Computed values

When a (11-20)-oriented Al2O4Zn surface (space group R-3) is calculated with DFT (r2SCAN), the valence band maximum below the vacuum level is 6.2 eV.
When O4TeZn (space group P2/c) (temperature: 300, grain: 20, mass of: Zn, mass: 127.6) is calculated with Boltzmann equation in PET-MAD, on a structure that the potential relaxed and DFT didn't, with Zn's mass set to 127.6, the orientationally averaged κph at T = 300 K from the BTE with a machine-learned force field and an artificial mass for one element is 5.31 W/m-K, the κL along the highest-κL direction with one element's mass modified (BTE, MLIP, 300 K) is 6.94 W/m-K, the smallest principal value of the MLIP-based BTE lattice thermal conductivity tensor at 300 K with the mass of one element artificially altered is 4.31 W/m-K, the ratio of κph along the most conductive direction to that along the least conductive at 300 K with one element assigned a different mass (Boltzmann transport, ML force field) is 1.61, the directionally averaged lattice thermal conductivity of the isotopically pure crystal at 300 K from the Boltzmann transport equation using a machine-learned interatomic potential, with a modified mass for one element is 5.43 W/m-K and the mean relative phonon linewidth at 300 K (BTE, machine-learning potential, one element's mass changed) is 1.58 %.